First-principles data

PBE0-D3(BJ)//ωB97X-D3(BJ) gives the gas-phase dissociation SbF3 → SbF2 + F (remark: not checked against measurements) a bond dissociation energy at 0 K of 4.82 eV.